First-principles data

Compound; Space group; System; Functional; Density of states within about 0.4 eV of the Fermi level [states/eV per atom]
CaYSn2; P4/mmm; La substituting for Y, 25% La; BLYP; 0.647
Ti4La3CaO12; Pm, No. 6; substitutional S impurity at the O site (S_O) (site 7 of 8), 1/24 substitution; AM05; 0.388